DFT results

crystal & space group & case & method & shortest distance between the two Zr atoms [Å] \\
\hline
ZrNb$_5$Mo$_{10}$ & No. 74 & middle dopant pair & r2SCAN meta-GGA & 4.542 \\
ZrSc$_7$Pt$_4$Zn$_2$ & No. 12 & close dopant pair & r2SCAN meta-GGA & 3.258 \\